DFT results

Calculations on tetragonal InCu$_{2}$BSe$_{4}$ in I$\bar{4}$, #82 with a thermal average over PBEsol's bands (fitted to HSE06's) yield an electrons' conductivity mass of 0.15 mₑ.

Calculations on orthorhombic CuNa$_{2}$P in Cmcm, #63 with a thermal average over PBEsol's bands (fitted to HSE06's) yield an electrons' conductivity mass of 0.30 mₑ.

With a thermal average over PBEsol's bands (fitted to HSE06's), we obtain for tetragonal Si$_{2}$BP in I$\bar{4}$2d, #122 an electrons' conductivity mass of 0.32 mₑ.